Simulation summary

Formula & Space group & Theory & Result & measured \\
\hline
FeHfO$_{3}$ & R$\bar{3}$ & DFT (PBE) & D$_{calc}$ 7.89 g/cm3; energy above the lowest-energy combination of other phases 204 meV/atom; energy of cohesion 6.45 eV per atom; electronic density of states at the Fermi level N(E$_{F}$) 0.25 per eV per atom & - \\
β-bismuth tetratitanate & - & r2SCAN meta-GGA & D$_{calc}$ 6.29 g/cm3; energy above the lowest-energy combination of other phases -2 meV/atom; energy of cohesion 5.96 eV per atom & Bi2Ti4O11 (C2/c): density = 6.1 g/cm³ (single crystal, pycnometric) \\
CdZn(CO3)2 & R-3 & r2SCAN meta-GGA & D$_{calc}$ 4.77 g/cm3; energy of cohesion 5.02 eV per atom & - \\
ZrSnN2 & R3m & r2SCAN meta-GGA & D$_{calc}$ 5.98 g/cm3 & - \\